{"formula": "zinc-blende GaAs", "sg": "F-43m", "case": "O_As–Zn_Ga center, 0 charge state, C_3v configuration", "xc": "PBEsol at r²SCAN's lattice", "mean bond length d_O–Ga from the defect O to its 3 nearest Ga atoms (64-atom host supercell, 1×1×1 k-mesh) [Å]": 2.016}